Computed values

Task: estimate the r2SCAN meta-GGA result for interstitial hydrogen in amorphous indium tantalum oxide (In:Ta = 5:1) (charge -1, hydroxyl O bonded to In at 2.14, 2.19 and 2.19 Å, next O at 1.4 Å from H) (remark: a learned potential made the glass; this method's wavenumbers just missed their lab check).
Answer: ω(O-H), harmonic stretch 2266 cm⁻¹, R_O-H 1.038 Å and Bader charge on H 0.63 e